Calculated properties

Task: estimate the rev-vdW-DF2 result for Ir(cod)Cp adsorbed on Ir(111) precovered with 5.6 NH per nm² (1.61 nm² cell, cod: 1,5-cyclooctadiene) (remark: the layer has a lower arrangement that the search missed; the search may have missed a lower arrangement of the layer).
Answer: maximum Ir–C bond distance in the adsorbate 2.30 Å and longest intra-adsorbate C-C bond length 1.54 Å